{"formula": "(101) α-cristobalite SiO₂ bearing 4.9 CH₃ groups bonded to Si per nm²", "case": "etch step (*O)3Si(CH3) + HF(g) + NH3(g) → (*O)2SiF(CH3) + *OH + NH3(g) (HF breaking the Si-O back bond, with NH3 as the proton's relay), 1.63 nm² surface cell", "xc": "transition-state theory on HSE06-D3(BJ)//r2SCAN+rVV10", "remark": "r2SCAN+rVV10 missed its lab check on barriers; the saddle may be that of another motion", "log₁₀[k(25 °C)/s⁻¹] for reaction from the adsorbed complex": -11.7, "log₁₀[k(250 °C)/s⁻¹] for reaction from the adsorbed complex": -2.0, "log₁₀[k(600 °C)/s⁻¹] for reaction from the adsorbed complex": 3.1}
{"formula": "bare Ta(110)", "case": "reaction SiCl4 → SiCl3* + Cl* (dissociative adsorption), 1.23 nm² cell", "xc": "transition-state theory on r2SCAN+rVV10", "remark": "this method missed its lab check on barriers", "lg(k/s⁻¹), adsorbed state → TS, at 100 °C": 11.0, "lg(k/s⁻¹), adsorbed state → TS, at 200 °C": 11.3, "lg(k/s⁻¹), adsorbed state → TS, at 300 °C": 11.5, "lg(k/s⁻¹), adsorbed state → TS, at 400 °C": 11.7}
{"formula": "H-covered InN(0001) surface", "case": "reaction N2H4(g) + H* → N2H3* + H2(g) (exchange with a surface group; the molecule's H atom bonds to the surface group's H atom, and the rest of the molecule stays on the surface) at a surface In atom, 0.75 ML H coverage, 1.30 nm² surface cell", "xc": "transition-state theory on ωB97M-V//r2SCAN+rVV10", "remark": "not checked against measurements; other bonds change too", "lg(k/s⁻¹), adsorbed state → TS, at 400 °C": 6.5, "lg(k/s⁻¹), adsorbed state → TS, at 550 °C": 7.7, "lg(k/s⁻¹), adsorbed state → TS, at 700 °C": 8.6}
{"formula": "OH-covered bixbyite Y₂O₃(111), bridging OH site density 3.1 per nm²", "case": "reaction O-H* + O-Y(C5H5)2* → (O)2Y(C5H5)* + CpH (later ligand exchange; following O-H* + YCp3 → O-Y(C5H5)2* + CpH; the grafted Y is bonded to one O and one OH of the surface), 1.94 nm² surface cell", "xc": "transition-state theory on rev-vdW-DF2//r2SCAN+rVV10", "remark": "r2SCAN+rVV10 missed its lab check on barriers", "log10 of k in 1/s for the activated step at a temperature of 100 °C": -8.0, "log10 of k in 1/s for the activated step at a temperature of 200 °C": -3.6, "log10 of k in 1/s for the activated step at a temperature of 300 °C": -0.8, "log10 of k in 1/s for the activated step at a temperature of 400 °C": 1.2}
{"formula": "hydroxylated α-Al2O3(0001), with 15.3 bridging OH per nm²", "case": "reaction O-H* + TiBr4 → O-TiBr3* + HBr (first ligand exchange), 1.37 nm² cell", "xc": "transition-state theory on HSE06-D3(BJ)//r2SCAN+rVV10", "remark": "r2SCAN+rVV10 missed its lab check on barriers", "log10(k_f/s⁻¹) at 100 °C starting from the adsorbed pre-reaction complex": 1.8, "log10(k_f/s⁻¹) at 200 °C starting from the adsorbed pre-reaction complex": 4.3, "log10(k_f/s⁻¹) at 300 °C starting from the adsorbed pre-reaction complex": 5.9, "log10(k_f/s⁻¹) at 400 °C starting from the adsorbed pre-reaction complex": 7.0}
{"formula": "InP(110) surface without adsorbates", "case": "reaction Sb (adatom) + P (top layer) → Sb (top layer) + P (adatom) (an adatom's exchange into the top layer), 1.47 nm² surface cell", "xc": "transition-state theory on r2SCAN+rVV10", "remark": "not checked against measurements", "log10 of k in 1/s for the activated step at a temperature of 400 °C": 5.5, "log10 of k in 1/s for the activated step at a temperature of 550 °C": 6.9, "log10 of k in 1/s for the activated step at a temperature of 700 °C": 7.8}
{"formula": "NH₂/NH-terminated a-Si₃N₄ (4.3 NH₂ nm⁻², 4.3 NH nm⁻²)", "case": "etch step (*N)2SiF2 + HCl(g) → (*N)SiClF2 + *NH (HCl breaking the Si-N back bond; once the site has reacted with 1 HF), Si site with initial bond lengths Si-F 1.59, 1.61 Å and Si-N 1.73, 1.75 Å, breaking the 1.73 Å bond, 1.16 nm² cell", "xc": "transition-state theory on r2SCAN+rVV10", "remark": "this method missed its lab check on barriers; a higher saddle may lie on the way; a proton is already shared or passed in the adsorbed state; its edge-sharing tetrahedra may be unusually reactive; one patch of a glass that a learned potential made; one site of one small amorphous model; the surface is metastable, as it has a lower form", "log₁₀[k(25 °C)/s⁻¹] for reaction from the adsorbed complex": -18.7, "log₁₀[k(250 °C)/s⁻¹] for reaction from the adsorbed complex": -5.5, "log₁₀[k(600 °C)/s⁻¹] for reaction from the adsorbed complex": 1.6}
{"formula": "bare Al(111) facet", "case": "reaction OH* → O* + H* (ligand's decomposition on a metal; following H2O → OH* + H), 1.10 nm² surface cell", "xc": "transition-state theory on rev-vdW-DF2//r2SCAN+rVV10", "remark": "not checked against measurements", "log10 of k in 1/s for the activated step at a temperature of 100 °C": 4.6, "log10 of k in 1/s for the activated step at a temperature of 200 °C": 6.4, "log10 of k in 1/s for the activated step at a temperature of 300 °C": 7.5, "log10 of k in 1/s for the activated step at a temperature of 400 °C": 8.4}
{"formula": "pristine monoclinic ZrO₂(-111)", "case": "ligand transfer O* + TiF4 → O-TiF3* + F*, which hands F to a top Zr atom (originally bonded to 6 O), 1.33 nm² surface cell", "xc": "transition-state theory on ωB97M-V//r2SCAN+rVV10", "remark": "not checked against measurements", "log10 of the rate coefficient in s⁻¹ for crossing the activation barrier from the adsorbed state, 150 °C": 9.7, "log10 of the rate coefficient in s⁻¹ for crossing the activation barrier from the adsorbed state, 250 °C": 10.4, "log10 of the rate coefficient in s⁻¹ for crossing the activation barrier from the adsorbed state, 350 °C": 11.0}
{"formula": "GaP (110) surface, otherwise clean", "case": "reaction In(CH3)2* → InCH3* + CH3* (decomposition of an adsorbed fragment; the group's CH3 moves to a surface Ga atom that is three or more bonds from its site, and its In atom bonds to a surface Ga atom that is three or more bonds from its site) at two bonded surface atoms (Ga-CH3 and P-In(CH3)2), 1.25 nm² surface cell", "xc": "transition-state theory on rev-vdW-DF2//r2SCAN+rVV10", "remark": "r2SCAN+rVV10 missed its lab check on barriers", "log10 of k in 1/s for the activated step at a temperature of 400 °C": 8.6, "log10 of k in 1/s for the activated step at a temperature of 550 °C": 9.2, "log10 of k in 1/s for the activated step at a temperature of 700 °C": 9.6}
{"formula": "clean arsenic-terminated silicon (001) surface, 2×1", "case": "reaction In (adatom) + As (top layer) → In (top layer) + As (adatom) (an adatom's exchange into the top layer), 2.36 nm² surface cell", "xc": "transition-state theory on HSE06-D3(BJ)//r2SCAN+rVV10", "remark": "not checked against measurements; a higher saddle may lie on the way", "log10 of k in 1/s for the activated step at a temperature of 400 °C": 0.9, "log10 of k in 1/s for the activated step at a temperature of 600 °C": 3.5, "log10 of k in 1/s for the activated step at a temperature of 800 °C": 5.2, "log10 of k in 1/s for the activated step at a temperature of 1000 °C": 6.3}
{"formula": "Ge(111) surface with each topmost Ge atom bonded to one H atom", "case": "etch step (*Ge)SiH2(OH) + HF(g) + H2O(g) → *GeH + H2O(g) + SiH2F(OH)(g) (HF breaking the last Si-Ge back bond, with H2O as the proton's relay), 1.25 nm² surface cell", "xc": "transition-state theory on RPBE//r2SCAN+rVV10", "remark": "r2SCAN+rVV10 missed its lab check on barriers", "log₁₀[k(25 °C)/s⁻¹] for reaction from the adsorbed complex": -8.9, "log₁₀[k(250 °C)/s⁻¹] for reaction from the adsorbed complex": -0.8, "log₁₀[k(600 °C)/s⁻¹] for reaction from the adsorbed complex": 3.4}
{"formula": "GaSb (110) surface, otherwise clean", "case": "reaction In(CH3)2* → InCH3* + CH3* (decomposition of an adsorbed fragment; the group's CH3 moves to a surface Ga atom that is three or more bonds from its site, and its In atom bonds to a surface Ga atom that is bonded to its site) at two bonded surface atoms (Ga-CH3 and Sb-In(CH3)2), 1.58 nm² surface cell", "xc": "transition-state theory on rev-vdW-DF2//r2SCAN+rVV10", "remark": "r2SCAN+rVV10 missed its lab check on barriers; the surface rearranged as it relaxed", "log10 of k in 1/s for the activated step at a temperature of 400 °C": 6.8, "log10 of k in 1/s for the activated step at a temperature of 550 °C": 8.1, "log10 of k in 1/s for the activated step at a temperature of 700 °C": 9.0}
{"formula": "zinc-blende ZnS(110) at full H₂S coverage (one per top Zn), one third dissociatively adsorbed as SH and H", "case": "reaction S-H* + InMe3 → S-InMe2* + CH4 (first ligand exchange), 1.22 nm² surface cell", "xc": "transition-state theory on HSE06-D3(BJ)//r2SCAN+rVV10", "remark": "r2SCAN+rVV10 missed its lab check on barriers", "lg(k/s⁻¹), adsorbed state → TS, at 100 °C": 9.7, "lg(k/s⁻¹), adsorbed state → TS, at 200 °C": 10.3, "lg(k/s⁻¹), adsorbed state → TS, at 300 °C": 10.8, "lg(k/s⁻¹), adsorbed state → TS, at 400 °C": 11.1}
{"formula": "hydroxylated monoclinic HfO₂(-111), with 2.3 terminal OH and 2.3 bridging OH per nm²", "case": "reaction O-H* + TaF5 → O-TaF4* + HF (first ligand exchange), 1.31 nm² supercell", "xc": "transition-state theory on HSE06-D3(BJ)//r2SCAN+rVV10", "remark": "r2SCAN+rVV10 missed its lab check on barriers; a higher saddle may lie on the way; a lower path may exist; the products lie above the transition state", "log10(k_f/s⁻¹) at 100 °C starting from the adsorbed pre-reaction complex": -3.4, "log10(k_f/s⁻¹) at 200 °C starting from the adsorbed pre-reaction complex": 0.0, "log10(k_f/s⁻¹) at 300 °C starting from the adsorbed pre-reaction complex": 2.2, "log10(k_f/s⁻¹) at 400 °C starting from the adsorbed pre-reaction complex": 3.7}
{"formula": "amorphous Si2N2O with 1.7 NH2, 3.4 OH and 3.4 NH per nm²", "case": "etch step (*NH)2(*O)Si(OH) + HF(g) + NH3(g) → (*NH)2SiF(OH) + *OH + NH3(g) (HF breaking the Si-O back bond, with NH3 as the proton's relay), at the Si that starts bonded to O at 1.62, O at 1.66, N at 1.70 and N at 1.73 Å, whose 1.66 Å bond breaks, 1.18 nm² cell", "xc": "transition-state theory on rev-vdW-DF2//r2SCAN+rVV10", "remark": "r2SCAN+rVV10 missed its lab check on barriers; a higher saddle may lie on the way; a proton is already shared or passed in the adsorbed state; its edge-sharing tetrahedra may be unusually reactive; one patch of a glass that a learned potential made; one site of one small amorphous model; the surface is metastable, as it has a lower form", "log₁₀[k(25 °C)/s⁻¹] for reaction from the adsorbed complex": -12.1, "log₁₀[k(250 °C)/s⁻¹] for reaction from the adsorbed complex": -1.5, "log₁₀[k(600 °C)/s⁻¹] for reaction from the adsorbed complex": 4.1}